First-principles data

Compound  Space group  Case  Functional  Remark  Result  experiment
TaVO4  F222  -  r2SCAN meta-GGA  not the ground state  volumetric mass density 6.761 g/cm^3; mean nearest-neighbour distance 1.980 Å; unit-cell parameter a 5.511 Å; unit-cell parameter b 5.512 Å; unit cell dimension c 9.568 Å; avg. NN distance at the V site (6 neighbors) 2.020 Å  -
C49 hafnium disilicide  -  +1.5% biaxial strain in the (010) plane, other dimensions held  rev-vdW-DF2  -  calculated band gap Eg 0.00 eV  unstrained HfSi2 (Cmcm): band gap 0 eV (metallic, no gap)
CoNa2O2  R-3m  -  vdW-DF-cx  doubtful: it includes the strain energy of another functional's geometry  E_f -0.95 eV per atom  -
rock-salt InSe  Fm-3m  +0.75% biaxial strain in the (001) plane  PET-OMAD-S (machine-learned potential)  -  frequency of the lowest Γ-point optical mode (negative values denote imaginary frequencies) 90.37 cm-1  -